At the r²SCAN ΔSCF level, a Ti atom (bonded to 2 C at 2.02 Å, 1 O at 2.05 Å and 2 Al at 2.83 to 2.91 Å; bonded to the added O; 2.2 Å into the electrode from the electrode's other outer plane) at interstitial O (4.1 Å into the electrode from the electrode's outer plane) in a stack of monoclinic-phase HfO2(001) capacitor with Ti3AlC(001) electrodes (remark: atoms' shifts narrowly missed their lab check; one small model of the interface; the stack's own moments are left out) shows a Ti 2p3/2 core-electron binding energy (CEBE) from the Fermi level, with one-line calibration to experiment of 454.30 eV and a Ti 2p XPS chemical shift from the mean line of the electrode interior in the defect-free stack of 0.12 eV.
At the r²SCAN on HSE06 geometries level, the Zn–Co complex (Zn_Si–Co_i) in diamond cubic Si (charge -1, spin 1, about C3v symmetry, nucleus: Si with 4 Si at 2.36 to 2.39 Å and 1 Co at 2.78 Å, 2.78 Å from the atom with the most spin, mean of 3 alike) shows a Voronoi spin population of the atom of -0.005 electrons.
At the r²SCAN+rVV10 level, a shorted capacitor of wurtzite Al0.67Sc0.33N (0001) between Ti-ended TiN(111) electrodes (8 cation planes thick, ordered alloy with zigzag chains of the rarer cation, rock-salt TiN strained to fit the film, abrupt single-domain model, polarized from bottom to top, with one N moved from the film's outermost layer into the electrode at the top interface, one per 55 Å², neutral cell) (remark: not checked against measurements; the electrode is strained by up to 5.6%) shows a N transfer energy from the film into the electrode of 8.46 eV, a ΔN_e (Bader, defect to bottom electrode's own atoms) of -0.39, an excess Bader electron count due to the defect, summed over the top electrode's own atoms of -0.73, a Bader charge, displaced N atom of -0.99 e and a depth of the moved N beyond the electrode's first metal plane of 3.17 Å.
At the r²SCAN+rVV10 level, one triplet O2 molecule in ZrO2 in the amorphous state (at one cell's bottleneck, in a ring of 5 Zr and 5 O atoms, centred 1.09 Å from the nearest atom of the undisturbed glass, closest contact O to O 2.15 Å) (remark: a learned potential made the glass; bonds of the glass change; the search can miss sites where the gas takes an electron or reacts; for the intact gas, which may also react with the glass; the gas is partly an ion, which semilocal DFT favours; some of the gas's spin passes to the glass; one of the path's saddles is unconfirmed, so the barrier may be too low; a lower path may be missing) shows a hop length of 2.4 Å, a max. net displacement of a matrix atom in the diffusion jump of 1.9 Å, a ΔE‡ for that one hop from the shallower to the deeper site (coarser settings) of 0.68 eV and a diffusion barrier of that individual hop from its more stable site, with coarser settings of 2.28 eV.
According to PBEsol at r²SCAN's lattice, the Si–vacancy complex (Si_Zn–V_Zn) in wurtzite ZnO (charge state 0, C1 symmetry) (remark: further local modes may be missing) has an average distance between the defect Si atom and 4 neighboring O atoms of 1.669 Å.
At the DFT (PBEsol) level, the band of the symmetric N-C stretch of CH3 bonded to N (one mode per cell) at the reacting site after the step SiMe3(NMe2) → SiMe3* + NMe2* on clean (-111) surface of HfO2 in the monoclinic phase (in-plane cell area of 1.3 nm²) (remark: not checked against measurements; the product may have lower forms; rough, from few k-points) shows an in-plane IR intensity per cell (x + y) of 25 km/mol.
At the ωB97M-V/SMD//B3LYP-D4 level, the aqueous cleavage of the Sn-O bond of SnF3-OSn(OH)3 (a cluster model of SnO2) by H2O2 (keeping its O-O bond) (3 further explicit waters, etchant at 1 mol/L, a path on which the metal first binds the new group) (remark: this method missed its lab check; includes the metal's uptake of water; the metal may hold too few waters; forms with a further bridge, which can be much lower, were left out) shows a Gibbs free energy of the product complex relative to the separated reactants at 25 °C of -120.4 kJ mol⁻¹.
At the DFT (r2SCAN) level, interstitial fluorine (F) at the Σ7 (321)/[-111] STGB in CsCl-structure NiAl (most stable interstitial site that displaces no host atom, one solute atom per 0.92 nm²) (remark: not checked against measurements) shows a segregation energy, E_seg, with the solute at an interstitial site in bulk NiAl as reference (negative for attraction) of -1.88 eV.
At the HSE06 band edges on the r²SCAN+rVV10 line-up level, a short-circuited Co(0001)/HfO2(111)/Co(0001) capacitor with a polar Pca2_1 film (6-cation-layer monodomain film, sharp interfaces, hcp Co electrodes strained to the film lattice, P referenced to cubic fluorite) (remark: this method missed its lab check; an electrode reconstructed) shows an n-type SBH (polarization away from the interface) of 2.33 eV, a Schottky barrier for electrons Φ_Bn (P toward the contact) of 2.47 eV, a hole Schottky barrier height with polarization pointing away from the interface of 3.79 eV and a hole Schottky barrier height with polarization pointing toward the interface of 3.66 eV.
According to hybrid DFT (HSE06), Mg-site Hf in B1 MgO (charge +1, spin 1/2, about D4h symmetry, nucleus: Mg with 6 O at 2.08 to 2.14 Å, 3.02 Å from the atom with the most spin, mean of 4 alike) (remark: the isotropic part lacks core polarization) has a ²⁵Mg HFC principal component A_ii (smallest in magnitude) of 0.33 MHz, a magnesium-25 hyperfine interaction along the principal axis of second-strongest coupling of 0.89 MHz and a principal value of A(²⁵Mg) with the greatest magnitude of 0.90 MHz.
At the hybrid DFT (HSE06) level, interstitial Ga near the a-Al2O3/a-InGaZn4O7 interface (amorphous Al2O3 layer, 4.6 Å away from interface 2, bonded to 4 oxygen atom(s) when the charge is +3 and 1 when it is +1) (remark: one site in one model; a metastable level; this method missed its lab check; includes rebonding) shows a charge transition level above the a-InGaZn4O7 VBM for +1 → +2, at the fixed geometry of the initial charge state of 0.72 eV, a reorganisation energy released in charge state +2 after vertical charge transition from +1 of 1.70 eV and a configuration coordinate displacement ΔQ for the +2/+1 transition of 5.1 amu^½ Å.
According to DFT (PBEsol), the Mn impurity on the (0001) surface of Ru in P6_3/mmc, No. 194 (Mn adsorbed at a terrace hcp site, unreconstructed stepped (01-19) surface with the A step (close-packed, square microfacet), 10.5 Å mean terrace width, A/B steps alternating, 1 Mn every 8.1 Å along the step direction) has a Mn magnetic moment of 3.7 Bohr magnetons.
At the HISS level, an As dangling bond (back-bonded to two Ga and one Al) near the Al2O3/As-terminated GaAs(001) interface (1.0 Å into the GaAs from interface 2, the lower As-terminated (001) face of GaAs against Al2O3, total charge 0, reaction: As-H + H2O → As-OH + H2) (remark: one path at one site in one model; not checked against measurements) shows an initial state (IS) energy with the noninteracting neutral passivated defect and H2O gas molecule as the reference of -0.02 eV and a final-state energy E_FS measured from the neutral passivated site and gas-phase H2O at infinite separation of -0.19 eV.
According to HSE06 on r²SCAN+rVV10 geometries, (Ta, N)-codoped Hf0.5Zr0.5O2 in the antipolar Pbca structure (12.5% cation and 6.25% anion substitution, respectively) (fully relaxed Hf14Zr14Ta4O60N4 supercell, one special quasi-random structure) (remark: not checked against measurements) has an E_HOMO − E_HOMO(polar Pca2_1 phase), anion-aligned of 0.10 eV and a CBO with respect to the polar Pca21 phase, aligned at the anions of -0.14 eV.
According to r²SCAN+rVV10, O vacancy in the vicinity of the a-SiO2/a-La2O3 interface (1.2 Å into the amorphous SiO2 from interface 1, total charge 0, reaction: Si-Si + H2O → Si-OH + H-Si) (remark: one path at one site in one model; a route with other bond changes is lower; not checked against measurements) has an E_TS relative to neutral site + H2O(g) of 1.17 eV.
According to hybrid DFT (HSE06), interstitial H near the interface of SiO2 on Si(111) (0.8 Å into the Si from interface 1, bonded to 2 Si at charge +1, bonded to 1 Si at charge -1) (remark: one site in one model; its depth differs with its charge; this method missed its lab check) has an effective correlation energy U_eff at charge state 0 of -0.26 eV.
According to LAK on r²SCAN geometries, an In atom (bonded to 6 O; 3.77 Å from the defect) at interstitial H (charge -1; as H on metal; nearest metals Zn at 1.7 Å, In at 1.8 Å, Zn at 2.8 Å, Ga at 3.1 Å and In at 3.2 Å) in amorphous multicomponent oxide with In, Ga and Zn cations in a mole ratio of 3:1:1 (remark: such values missed their lab check, which had only other elements; a learned potential made the glass; usually not the lowest form at this charge) has a ¹¹⁵In quadrupolar coupling constant C_Q of -123 MHz.
At the HSE06 (relaxed in HSE06) level, interstitial H in non-crystalline Ga-Zn oxide of metal ratio Ga:Zn = 1:2 (structure 6, 156 atoms per cell, E_F = E_C, μ = ½E(H2)) (remark: a learned potential made the glass; the activation energy is too high, to judge by measurements) shows an E_f + E_m (lowest formation energy, long-range migration barrier), q = +1 of 0.66 eV.
At the DFT (r2SCAN) level, a Ga atom (with a share of the trapped electrons; neighbours O at 1.86, 1.86 and 1.91 Å; nearest metal Ga at 2.40 Å; 1.43 Å from the defect) at an O vacancy (charge 0; the missing O was bonded to 3 Ga; nearest metals Ga at 1.4 Å, Ga at 1.6 Å, Ga at 2.6 Å, Ga at 3.3 Å and Ga at 3.3 Å) in amorphous Ga-Zn oxide (Ga:Zn = 5:1) (remark: not checked against measurements; a learned potential made the glass; includes a lasting rearrangement of the glass; with the core hole its sign may differ) shows an initial-state ΔBE(Ga 1s) vs. the Ga mean in the defect-free film of 0.11 eV and a Ga 1s binding energy shift in the initial-state approximation, relative to the same atom without the defect of -0.02 eV.
According to DFT (PBEsol), Sn4Ni3 in C2/m, No. 12 (Ni3Sn4-type structure, axes b < c < a, β = 105°, in shear on (100) along [010], other stresses relaxed) (remark: not checked against measurements) has an engineering shear strain γ_m corresponding to the stress maximum of 24.5 %.
According to RPBE ΔSCF on r²SCAN+rVV10 geometries, a C atom (bonded to 3 H and C; one of 2 alike) of intact adsorbed iPrOH on adsorbate-free Ta (110) facet (θ = 0.81 nm⁻²) (remark: not checked against measurements; at best metastable, as a reacted form is lower) has a core-level C 1s binding-energy shift (relative to C bonded to 3 H and C in gaseous iPrOH, a mean over 2 such atoms, after adding the adsorbate-free surface's work function) of -0.54 eV.
According to optB88-vdW//rev-vdW-DF2, N2H4 on Rh(211) in the presence of preadsorbed Cp (1.7 × 10¹⁴ cm⁻²) (in-plane cell area 1.78 nm²) (remark: the same calculation in rev-vdW-DF2 missed its lab check on clean surfaces; the search may have missed a lower arrangement of the layer; the clean surface's cell may differ in width) has a ΔE_ads relative to the clean surface (positive = weaker adsorption) of 0.31 eV.
At the HSE06 ΔSCF on r²SCAN geometries level, the Ca–vacancy complex (Ca_Y–V_O) in C-type Y2O3 (charge -1, on the Y site with 6 O at 2.28 Å, atom: Y with 5 O at 2.22 to 2.37 Å, 2.3 Å from the defect) (remark: such values missed their lab check, which had only other elements) shows an Y 3d BE shift referenced to the same crystallographic site in the pristine host of -1.01 eV and an Y 3d XPS chemical shift vs. the mean of all yttrium sites in the defect-free crystal of -1.04 eV.
At the DFT (r2SCAN) level, sphalerite-type ZnO with Na and Al occupying 4.17% and 4.17% of the cation sublattice, respectively (fully relaxed Zn44Na2Al2O48 supercell, one special quasi-random structure) (remark: not checked against measurements) shows an energy referenced to the wurtzite polymorph of 27.7 meV per formula unit.
According to r²SCAN+rVV10, the reaction N-SiH2Cl* + NH3 + NH3 → N-SiH2(NH2)* + NH3·HCl (co-reactant's ligand exchange; following N-H* + SiH2Cl2 → N-SiH2Cl* + HCl; the grafted Si is bonded to one NH of the surface) on β-Si3N4 (0001) surface with NH2 and NH densities of 6.0 and 6.0 nm⁻², respectively (A = 1.50 nm² per surface cell) has a ΔE_ZPE of the intrinsic activation barrier (adsorbed state → TS) of 0.01 eV, a change in the transition-state energy on including ZPE, versus separated reactants of 0.17 eV and a zero-point correction to the co-adsorption energy of both molecules before reaction of 0.16 eV.
According to HSE06 ΔSCF on r²SCAN geometries, an O atom (of a hydroxyl; neighbours In at 2.11 Å (which has 5 O), In at 2.28 Å (5 O), In at 2.36 Å (5 O); H at 1.009 Å; 1.01 Å from the defect) at an O vacancy holding two H (charge +2; as one H on metal and a hydroxyl; the missing O was bonded to 3 In; nearest metals In at 1.9 Å, In at 2.3 Å, In at 2.7 Å, Zn at 3.3 Å and Zn at 3.4 Å) in amorphous In-Zn-O with In:Zn = 1:1 (remark: a learned potential made the glass; includes a lasting rearrangement of the glass; without the cell's charged background, about 0.2 eV higher per unit of positive charge) has an oxygen 1s core-level binding energy minus its mean value in the film without defects of 1.65 eV.
At the hybrid DFT (HSE06) level, a nitrogen dangling bond with three Ga neighbours plus an added F atom, near the interface of SiO2 grown on the polar faces of GaN (1.1 Å from the SiO2/N-face GaN(000-1) interface (interface 2), on the GaN side) (remark: one site in one model; the site was built around H, so may be tight; a lower structure may be missing; not checked against measurements) shows a defect passivation energy with a reservoir of F2 molecules and a mid-gap Fermi level in GaN (negative for an exothermic reaction) of -1.18 eV and a passivation energy E_pass (HF in, 1/2 H2 out, negative = exothermic) at midgap Fermi level of GaN of 1.73 eV.
At the PBE0-D3(BJ)//ωB97X-D3(BJ) level, the gas-phase ion-pair formation e⁻ + TaCl2(NMe2) → TaCl2⁻ + NMe2⁺ (rearranged) + e⁻ (remark: not checked against measurements; a ground state's spin is unsure) shows a thermochemical reaction threshold ΔE(0 K) of 8.42 eV.
At the RPBE level, W (bcc) sigma-5 (310)[001] symmetric tilt boundary containing Mg (one solute per 0.79 nm² of boundary area) (remark: only its sign in r2SCAN was checked against measurements) shows a solute-induced change in the work of separation per solute atom in the Rice-Wang model, lowest-energy site on either fracture surface (negative = embrittling) of -2.39 eV.
At the ωB97M-V//ωB97X-D3(BJ) (ωB97X-V for some structures) level, the reactant complex of the gas-phase ligand exchange Ni(tmeda)Cl2 + Al(CH3)3 → Ni(tmeda)(CH3)Cl + Al(CH3)2Cl (triplet; tmeda: tetramethylethylenediamine) (remark: not checked against measurements) shows an enthalpy relative to the separated reactants at 298 K of -77.0 kJ mol⁻¹.
According to DFT (r2SCAN), interstitial H near the HfO2/Si(001) interface (7.9 Å into the Si from interface 2, the lower (001) face of Si against HfO2, bonded to 2 Si at charge +1, bonded to 1 Si at charge -1, Fermi level at the VBM of Si, against H2 molecules) (remark: one site in one model; its depth differs with its charge; not checked against measurements) has a formation energy (q = -1) of 2.18 eV.
According to rev-vdW-DF2, the band of the rock of CH3 bonded to Si (mixed with the antisymmetric Si-C stretch of CH3 bonded to Si; the 2nd highest in wavenumber of 3 such; one mode per cell) at the reacting site after the step SiMe3(NMe2) → SiMe3* + NMe2* on bare GaN(10-10) (in-plane cell area of 1.0 nm²) (remark: the product may have lower forms) has a ν̃_harm of 763 cm⁻¹.